Simulation summary

Task: estimate the MACE-MPA-0 (machine-learned potential) result for ZnCdAsH (space group R3̄m).
Answer: lowest zone-center optical phonon frequency (negative if imaginary) -166.9 cm^-1

Task: estimate the SevenNet-l3i5 (machine-learned potential) result for HfTi2Se6 (space group C2/m).
Answer: lowest zone-center optical phonon frequency (negative if imaginary) 43.57 cm^-1

Q: What does PET-OMat-S (machine-learned potential) give for Cr₃NbC₄ (space group Fmm2)?
A: The lowest zone-center optical phonon frequency (negative if imaginary) is 284.8 cm^-1.

Task: estimate the HISS result for SnNiFe₂ (space group P4/mmm).
Answer: lowest zone-center optical phonon frequency (negative if imaginary) 124.1 cm^-1

Task: estimate the PET-OMat-S (machine-learned potential) result for CaInLaTe₃ (space group Cmcm).
Answer: lowest zone-center optical phonon frequency (negative if imaginary) -39.67 cm^-1

Q: What does PBEsol give for Cd2Zn2SSe3 (space group P3m1)?
A: The lowest zone-center optical phonon frequency (negative if imaginary) is 28.51 cm^-1.

Q: What does HSE06+D3 give for COSe (space group R3m) ((101̄0) in-plane biaxial strain of +3%)?
A: The lowest zone-center optical phonon frequency (negative if imaginary) is 67.27 cm^-1.

Task: estimate the PET-MAD-S 1.6 (machine-learned potential) result for ScY₂BN₄ (space group Pmmm).
Answer: lowest zone-center optical phonon frequency (negative if imaginary) -650.4 cm^-1

Task: estimate the r2SCAN+D3(BJ) result for gray As (space group R3̄m) (+2% uniaxial deformation along [11̄00], cell otherwise fixed).
Answer: lowest zone-center optical phonon frequency (negative if imaginary) 177.6 cm^-1

Task: estimate the PBEsol result for ZrNi4S4 (space group I-42m).
Answer: lowest zone-center optical phonon frequency (negative if imaginary) 75.31 cm^-1

Task: estimate the r²SCAN result for Pt3Au (space group Pm-3m).
Answer: lowest zone-center optical phonon frequency (negative if imaginary) 110.1 cm^-1

Q: What does r²SCAN give for MnWN2 (space group P63/mmc) (remark: doubtful)?
A: The lowest zone-center optical phonon frequency (negative if imaginary) is 50.36 cm^-1.

Task: estimate the SevenNet-l3i5 (machine-learned potential) result for Ni₇PdPtMn₃ (space group Pmmm).
Answer: lowest zone-center optical phonon frequency (negative if imaginary) 78.01 cm^-1

Task: estimate the PET-OMat-S (machine-learned potential) result for Al₆Ni₄CoIr (space group I4mm).
Answer: lowest zone-center optical phonon frequency (negative if imaginary) 114.5 cm^-1

Task: estimate the PET-OMat-S (machine-learned potential) result for Pt₂Fe₅Mn (space group I4/mmm).
Answer: lowest zone-center optical phonon frequency (negative if imaginary) 78.84 cm^-1

Task: estimate the PET-MAD-S 1.6 (machine-learned potential) result for In₃NaSb₂Te₂ (space group P4̄m2).
Answer: lowest zone-center optical phonon frequency (negative if imaginary) 26.74 cm^-1

Q: What does PET-MAD-S 1.6 (machine-learned potential) give for Sn4Si2TeSe (space group P-6m2)?
A: The lowest zone-center optical phonon frequency (negative if imaginary) is -37.05 cm^-1.

Q: What does PBEsol give for Ga₂InScSe₆ (space group Imm2)?
A: The lowest zone-center optical phonon frequency (negative if imaginary) is -144.9 cm^-1.

Task: estimate the PET-OMat-S (machine-learned potential) result for CoTi₇ (space group Im3̄m).
Answer: lowest zone-center optical phonon frequency (negative if imaginary) -142.5 cm^-1

Q: What does PBEsol give for SrGe₃Te₄ (space group Pm)?
A: The lowest zone-center optical phonon frequency (negative if imaginary) is 28.93 cm^-1, the threshold energy for strong absorption (10 per micrometer) is 0.903 eV, the reflectance at 589 nm is 57.43 %, the RI at 589 nm is 3.936, the extinction coefficient k at 589 nm is 3.552 and the RI at 193 nm is 1.212.

Task: estimate the SevenNet-l3i5 (machine-learned potential) result for HgCd₂SSe₂ (space group Cmc2₁).
Answer: lowest zone-center optical phonon frequency (negative if imaginary) 29.22 cm^-1

Task: estimate the PET-MAD-S 1.6 (machine-learned potential) result for Al₄Ga₂N₃P₃ (space group P3m1).
Answer: lowest zone-center optical phonon frequency (negative if imaginary) 64.76 cm^-1

Q: What does r²SCAN give for distorted-rutile NbO₂ (space group I4₁/a) (at p = 3 GPa)?
A: The lowest zone-center optical phonon frequency (negative if imaginary) is 69.53 cm^-1.

Task: estimate the PET-MAD-S 1.6+D3(BJ) (machine-learned potential) result for ZrK₃NaSe₂S₂ (space group Cmm2).
Answer: lowest zone-center optical phonon frequency (negative if imaginary) 27.61 cm^-1

Q: What does MACE-MPA-0 (machine-learned potential) give for PaAsSe (space group P4/nmm)?
A: The lowest zone-center optical phonon frequency (negative if imaginary) is 59.83 cm^-1.

Task: estimate the PBEsol result for InPdMg₅ (space group P4/mmm).
Answer: lowest zone-center optical phonon frequency (negative if imaginary) 95.61 cm^-1

Q: What does MACE-MPA-0 (machine-learned potential) give for In3SnBi (space group P21/m) (remark: doubtful: it relaxed to a cell whose proportions differ from the given one's by over 8%)?
A: The lowest zone-center optical phonon frequency (negative if imaginary) is 18.53 cm^-1.

Q: What does HSE06 give for Mo₂Ta₄C₃ (space group P3m1)?
A: The lowest zone-center optical phonon frequency (negative if imaginary) is 62.24 cm^-1.

Task: estimate the PBEsol result for Hg₂Pb₃S₅ (space group I4/mmm).
Answer: lowest zone-center optical phonon frequency (negative if imaginary) -46.45 cm^-1

Q: What does SevenNet-0 (machine-learned potential) give for BiKSTe (space group R3m)?
A: The lowest zone-center optical phonon frequency (negative if imaginary) is 43.18 cm^-1.

Task: estimate the HSE06 result for SrMgPd2Hg (space group I-4m2).
Answer: lowest zone-center optical phonon frequency (negative if imaginary) 68.69 cm^-1

Q: What does MACE-MPA-0 (machine-learned potential) give for IrCaSr₂Se₆ (space group P2₁/c)?
A: The lowest zone-center optical phonon frequency (negative if imaginary) is -42.68 cm^-1.